Computed values

When an O atom (bonded to 2 In and 1 Zn; 3.89 Å from the defect) at an O vacancy (charge +2; the missing O was bonded to 1 In, 1 Ga and 1 Zn; nearest metals Ga at 1.8 Å, Zn at 2.1 Å, In at 2.4 Å, Zn at 3.3 Å and In at 3.4 Å) in amorphous InGaZnO_x (In/Ga/Zn molar ratio 5/1/3) is calculated with LAK on r2SCAN geometries (remark: such values missed their lab check; a learned potential made the glass), the quadrupole coupling C_Q of ¹⁷O is 3.08 MHz.
When an O atom (bonded to 1 In and 3 Zn at 2.00 to 2.18 Å) in amorphous In-Zn oxide (In:Zn = 2:1) (defect-free, quenched sample 8) is calculated with r²SCAN (remark: such values missed their lab check; a learned potential made the glass), the quadrupole coupling C_Q of ¹⁷O is 2.47 MHz and the field-gradient asymmetry η is 0.33.